Calculated properties

compound  system  method  remark  initial-state O 1s core-level binding energy shift relative to the O average in the defect-free film [eV]  initial-state contribution to the O 1s binding energy shift, referenced to the same atom with no defect present [eV]
low-density a-InGaZnO4 (ρ = 5.53 g/cm³)  O atom (bonded to 2 In and 1 Zn; 3.99 Å from the defect) at interstitial H (charge +1; as a hydroxyl; nearest metals In at 2.6 Å, In at 2.6 Å, Zn at 2.8 Å, Ga at 3.0 Å and Ga at 3.0 Å)  DFT-r2SCAN  not checked against measurements; a learned potential made the glass; without the cell's charged background, about 0.2 eV higher per unit of positive charge; with the core hole its sign may differ  -0.13  0.28
amorphous oxide with a metal composition of In:Ga:Zn = 1:3:2  O atom (bonded to 1 In, 1 Ga and 1 Zn; 3.79 Å from the defect) at interstitial H (charge -1; as a hydroxyl; nearest metals Ga at 2.4 Å, Zn at 2.6 Å, In at 3.0 Å, Ga at 3.1 Å and Zn at 3.3 Å)  DFT-r2SCAN  not checked against measurements; a learned potential made the glass; metals trap two of the electrons, and in HSE06 such forms are almost never as stable as charge +1; includes a lasting rearrangement of the glass; without the cell's charged background, about 0.2 eV higher per unit of positive charge; with the core hole its sign may differ  -0.12  -0.04
amorphous oxide with a metal composition of In:Ga:Zn = 1:1:2  O atom (bonded to 1 Ga and 3 Zn; 3.93 Å from the defect) at an O vacancy (charge 0; the missing O was bonded to 2 In and 2 Zn; nearest metals Zn at 1.7 Å, In at 2.2 Å, In at 2.6 Å, Zn at 3.0 Å and Ga at 3.1 Å)  DFT-r2SCAN  not checked against measurements; a learned potential made the glass; with the core hole its sign may differ  -0.10  0.01
amorphous oxide with a metal composition of In:Ga:Zn = 2:1:3  O atom (neighbours Ga at 1.90 Å (which has 5 O), In at 2.04 Å (5 O), In at 2.15 Å (6 O), Zn at 2.36 Å (4 O); 2.34 Å from the defect) at interstitial H (charge -1; as H on metal; nearest metals Zn at 1.6 Å, Zn at 1.7 Å, In at 2.9 Å, In at 3.1 Å and Zn at 3.3 Å)  DFT-r2SCAN  not checked against measurements; a learned potential made the glass; usually not the lowest form at this charge; without the cell's charged background, about 0.2 eV higher per unit of positive charge; with the core hole its sign may differ  -0.17  -0.65
amorphous oxide with a metal composition of In:Ga:Zn = 1:1:4  O atom (bonded to 2 Ga and 1 Zn; 3.16 Å from the defect) at interstitial H (charge -1; as H on metal; nearest metals Ga at 1.6 Å, Zn at 2.6 Å, Zn at 2.9 Å, Zn at 3.0 Å and Zn at 3.0 Å)  DFT-r2SCAN  not checked against measurements; a learned potential made the glass; usually not the lowest form at this charge; without the cell's charged background, about 0.2 eV higher per unit of positive charge; with the core hole its sign may differ  0.43  -0.10